| crystal | system | functional | remark | piezoelectric constant d33,f of a clamped film (along its normal) [pm/V] |
|---|---|---|---|---|
| polar orthorhombic (Pca21) HfO2 with Mg on 6.25% of the cation sites and compensating vacancies on 3.12% of the O sites | Hf30Mg2O62 SQS (one configuration), (111) film, in-plane strain 0% biaxial, single domain, long axis labelled 1, polarization axis labelled 3 with its sense taken from the fluorite parent | r²SCAN | not checked against measurements | -1.04 |
| calcium- and zirconium-codoped wurtzite AlN, with 16.7% and 16.7% of cation sites occupied, respectively | (0001) film, -3% biaxial strain, one Al32Ca8Zr8N48 SQS, single-domain | r²SCAN | the same calculation in r2SCAN+rVV10 missed its lab check | 3.58 |
| polar orthorhombic (Pca21) Hf0.5Zr0.5O2 with Y on 12.5% of the cation sites and compensating vacancies on 3.12% of the O sites | Hf14Zr14Y4O62 SQS (one configuration), (111) film, in-plane strain 0% biaxial, single domain, long axis labelled 1, polarization axis labelled 3 with its sense taken from the fluorite parent | r²SCAN+rVV10 | not checked against measurements | 0.24 |
| polar orthorhombic (Pca21) Hf0.5Zr0.5O2 with La on 6.25% of the cation sites and compensating vacancies on 1.56% of the O sites | Hf15Zr15La2O63 SQS (one configuration), (001) film, in-plane strain -1% biaxial, single domain, long axis labelled 1, polarization axis labelled 3 with its sense taken from the fluorite parent | LDA | not checked against measurements | -3.96 |